{"compound": "AgAlS2", "space_group": "R3m", "method": "DFT-PBEsol", "polycrystalline transverse sound velocity [km s⁻¹]": 2.083, "elastic-constant Debye temperature TD [K]": 267.7}